Formula; Symmetry; System; Method; Remark; Result
Cs2GeBr3Cl2I; Cm; -; HSE06; -; "hole mass (harmonic mean over directions) 1.075 m_e; energy of mixing from Cs2GeCl5I and Cs2GeBr5I in the I4mm structure 1.503 meV/atom"
TcCl3; C2/m; sheet, 1 layer; TASK; -; work function 5.51 eV
Cd2HgS2Se; Imm2; (010) surface, 6.3 Å film; HSEsol; -; electron affinity 4.10 eV
Ir2Co4Pt(100) surface; Imm2; 3.9 Å thick film; LDA; doubtful: it includes the strain energy of another functional's geometry; surface energy 3.42 J/m2
SrCuSb; P63/mmc; -; PBEsol; -; volume 25.2 Å³/atom
FeCo2Pt(110) surface; P4mm; 3.7 Å thick film; PBEsol; -; calculated band gap 0.00 eV
TiMoC2; R-3m; -; r²SCAN; -; "lattice constant a 3.055 Å; lattice constant c 15.15 Å; density 6.828 g/cm³; mean distance to the nearest neighbour 2.164 Å; shortest distance between two atoms 2.159 Å"
CsRbBi2S4; C2; -; mBEEF; doubtful; hole mass (harmonic mean over directions) 4.764 m_e
Sr3Ti2O6(101) surface; I4/mmm; 11.5 Å thick film; AM05; -; work function 0.95 eV
Cd2Zn3SeSTe3; Cm; -; PET-MAD-S 1.6+D3(BJ) (machine-learned potential); -; bulk modulus 50 GPa
In2CAt2; P-3m1; -; r2SCAN+D3(BJ); -; "lattice constant a 3.799 Å; lattice constant c 10.49 Å; density 8.381 g/cm³; mean distance to the nearest neighbour 2.755 Å; mean distance from In to its 3 nearest neighbours 2.484 Å"
Mn2ZnC; R3m; -; PBEsol; -; "lattice constant a 2.799 Å; lattice constant c 18.76 Å; density 7.327 g/cm³; mean distance to the nearest neighbour 2.102 Å; shortest distance between two atoms 1.923 Å"
CaCu3O4; Cmmm; Ba substituting for Ca, 1 in 4; BEEF-vdW; doubtful: the moment doesn't fit the electron count, so bands are partly filled on this k-mesh; "net spin moment of the cell 2.891 μB; largest spin moment on one atom 0.360 μB"
ScPdCu4; F-43m; -; r²SCAN; -; volume 13.5 Å³/atom
Sr3SbO6; R-3; Ba substituting for Sr (site 1 of 2), 1 in 12; r²SCAN; doubtful: the average over energy may be far from the value at the Fermi level itself, and can even change the other way; density of states within about 0.4 eV of the Fermi level 0.811 states/eV per atom
YMn2Pd9; P4/mmm; Zn dopant on a Pd site (site 2 of 4), 1 of 18 replaced; MACE-MPA-0 (machine-learned potential); not the ground state; substitution energy -0.89 eV